* baddeleyite-type hafnium dioxide, (La(Hf)–Hᵢ) defect complex, charge +1, spin 1/2, about C1 symmetry, nucleus: Hf with 7 O at 2.00 to 2.32 Å, 2.1 Å from the atom with the most spin: HSE06 (remark: the isotropic part lacks core polarization) ¹⁷⁷Hf Fermi contact hyperfine interaction -24.0 MHz, axial hyperfine constant b of hafnium-177 with A∥ = a + 2b -1.14 MHz